Calculated properties

According to phonons at Γ and the response to a field (r²SCAN+rVV10), KNaGa2Bi2Sb6 (#31) (temperature: 600, bands: hse06, carriers: electrons, doping: 19) has a relative permittivity εr (static, AMSET input) of 17.9 and an effective phonon energy for polar optical scattering of 14 meV. According to phonons at Γ and the response to a field (r²SCAN), wurtzite BeTe (#186) (temperature: 300, bands: hse06, carriers: holes, doping: 19) has a relative permittivity εr (static, AMSET input) of 8.0 and an effective phonon energy for polar optical scattering of 61 meV. At the phonons at Γ and the response to a field (r²SCAN) level, Au3InO6 (#12) shows a relative permittivity εr (static, AMSET input) of 10.8 and an effective phonon energy for polar optical scattering of 29 meV. According to phonons at Γ and the response to a field (r²SCAN), LaOSe (#64) (temperature: 900, bands: hse06, carriers: electrons, doping: 19) has a relative permittivity εr (static, AMSET input) of 17.3 and an effective phonon energy for polar optical scattering of 38 meV. At the phonons at Γ and the response to a field (r²SCAN+rVV10) level, KMgBi (#129) (temperature: 900, bands: hse06, carriers: holes, doping: 19) shows a relative permittivity εr (static, AMSET input) of 12.3 and an effective phonon energy for polar optical scattering of 19 meV. According to phonons at Γ and the response to a field (r²SCAN), RhAsSe (P213) (temperature: 600, bands: hse06, carriers: electrons, doping: 19) has a relative permittivity εr (static, AMSET input) of 22.5 and an effective phonon energy for polar optical scattering of 31 meV. According to phonons at Γ and the response to a field (r²SCAN+rVV10), Hg4As3P5 (#1) has a relative permittivity εr (static, AMSET input) of 17.5 and an effective phonon energy for polar optical scattering of 10 meV. At the phonons at Γ and the response to a field (r²SCAN+rVV10) level, SnS (#198) (temperature: 300, carriers: holes, doping: 19) shows a relative permittivity εr (static, AMSET input) of 20.0 and an effective phonon energy for polar optical scattering of 31 meV. According to phonons at Γ and the response to a field (r²SCAN+rVV10), LiGa6Si (#74) has a relative permittivity εr (static, AMSET input) of 21.1 and an effective phonon energy for polar optical scattering of 11 meV. At the phonons at Γ and the response to a field (r²SCAN) level, KGaAs4 (Pnma) (temperature: 900, bands: hse06, carriers: holes, doping: 19) shows a relative permittivity εr (static, AMSET input) of 11.4 and an effective phonon energy for polar optical scattering of 18 meV. According to phonons at Γ and the response to a field (r²SCAN+rVV10), HfSn2Se4 (Pbam) (temperature: 900, bands: hse06, carriers: electrons, doping: 19) has a relative permittivity εr (static, AMSET input) of 20.1 and an effective phonon energy for polar optical scattering of 17 meV. According to phonons at Γ and the response to a field (r²SCAN), Cs4NbInP4 (I222) (temperature: 900, bands: hse06, carriers: holes, doping: 19) has a relative permittivity εr (static, AMSET input) of 10.1 and an effective phonon energy for polar optical scattering of 16 meV. According to phonons at Γ and the response to a field (r²SCAN), Lu2Sc2C3 (#199) (temperature: 600, bands: hse06, carriers: holes, doping: 19) has a relative permittivity εr (static, AMSET input) of 50.4 and an effective phonon energy for polar optical scattering of 48 meV. At the phonons at Γ and the response to a field (r²SCAN+rVV10) level, GaAlSb2 (#160) shows a relative permittivity εr (static, AMSET input) of 13.7 and an effective phonon energy for polar optical scattering of 32 meV. At the phonons at Γ and the response to a field (r²SCAN+rVV10) level, Mo3Te2Se4 (C2/c) (temperature: 900, bands: hse06, carriers: electrons, doping: 19) shows a relative permittivity εr (static, AMSET input) of 14.3 and an effective phonon energy for polar optical scattering of 30 meV. According to phonons at Γ and the response to a field (r²SCAN), Y2Sc2Te2Se3S2 (#2) (temperature: 600, bands: hse06, carriers: holes, doping: 19) has a relative permittivity εr (static, AMSET input) of 44.2 and an effective phonon energy for polar optical scattering of 31 meV. According to phonons at Γ and the response to a field (r²SCAN+rVV10), AuAsTe (#15) (temperature: 600, carriers: holes, doping: 19) has a relative permittivity εr (static, AMSET input) of 32.5 and an effective phonon energy for polar optical scattering of 15 meV. At the phonons at Γ and the response to a field (r²SCAN+rVV10) level, Ag2InGaTe4 (#82) (temperature: 900, bands: hse06, carriers: holes, doping: 19) shows a relative permittivity εr (static, AMSET input) of 12.1 and an effective phonon energy for polar optical scattering of 21 meV. At the phonons at Γ and the response to a field (r²SCAN+rVV10) level, LaY3Rh3PtSbTe3 (#38) (temperature: 600, bands: hse06, carriers: holes, doping: 19) shows a relative permittivity εr (static, AMSET input) of 20.4 and an effective phonon energy for polar optical scattering of 21 meV. At the phonons at Γ and the response to a field (r²SCAN) level, La6MoO12 (R-3) shows a relative permittivity εr (static, AMSET input) of 31.5 and an effective phonon energy for polar optical scattering of 64 meV. According to phonons at Γ and the response to a field (r²SCAN+rVV10), Se5S (#13) (temperature: 600, bands: hse06, carriers: electrons, doping: 19) has a relative permittivity εr (static, AMSET input) of 8.7 and an effective phonon energy for polar optical scattering of 15 meV. According to phonons at Γ and the response to a field (r²SCAN), In2SiTe (#122) (temperature: 600, bands: hse06, carriers: holes, doping: 19) has a relative permittivity εr (static, AMSET input) of 15.3 and an effective phonon energy for polar optical scattering of 19 meV. At the phonons at Γ and the response to a field (r²SCAN) level, SrNb2O4 (#57) shows a relative permittivity εr (static, AMSET input) of 11.7 and an effective phonon energy for polar optical scattering of 45 meV. According to phonons at Γ and the response to a field (r²SCAN+rVV10), GaGe2SbTe6 (#146) (temperature: 600, bands: hse06, carriers: holes, doping: 19) has a relative permittivity εr (static, AMSET input) of 31.0 and an effective phonon energy for polar optical scattering of 16 meV. According to phonons at Γ and the response to a field (r²SCAN), CaMg4SnBi2 (#194) has a relative permittivity εr (static, AMSET input) of 19.5 and an effective phonon energy for polar optical scattering of 24 meV. At the phonons at Γ and the response to a field (r²SCAN+rVV10) level, CuZnAuSiTe4 (I-4) (temperature: 600, bands: hse06, carriers: electrons, doping: 19) shows a relative permittivity εr (static, AMSET input) of 14.8 and an effective phonon energy for polar optical scattering of 15 meV. At the phonons at Γ and the response to a field (r²SCAN+rVV10) level, sulvanite-type Cu3VTe4 (P-43m) (temperature: 300, bands: hse06, carriers: electrons, doping: 19) shows a relative permittivity εr (static, AMSET input) of 11.4 and an effective phonon energy for polar optical scattering of 13 meV. According to phonons at Γ and the response to a field (r²SCAN), LaAsS (Pnma) (temperature: 900, bands: hse06, carriers: electrons, doping: 19) has a relative permittivity εr (static, AMSET input) of 19.1 and an effective phonon energy for polar optical scattering of 27 meV. At the phonons at Γ and the response to a field (r²SCAN+rVV10) level, BiS2 (#12) shows a relative permittivity εr (static, AMSET input) of 52.9 and an effective phonon energy for polar optical scattering of 25 meV. At the phonons at Γ and the response to a field (r²SCAN) level, LiMoO2 (#2) (temperature: 900, bands: hse06, carriers: electrons, doping: 19) shows a relative permittivity εr (static, AMSET input) of 18.4 and an effective phonon energy for polar optical scattering of 67 meV. According to phonons at Γ and the response to a field (r²SCAN+rVV10), LaCuTeSe (#14) has a relative permittivity εr (static, AMSET input) of 21.0 and an effective phonon energy for polar optical scattering of 19 meV. According to phonons at Γ and the response to a field (r²SCAN), Ca6Sn2NH (#225) (temperature: 600, bands: hse06, carriers: holes, doping: 19) has a relative permittivity εr (static, AMSET input) of 24.0 and an effective phonon energy for polar optical scattering of 28 meV.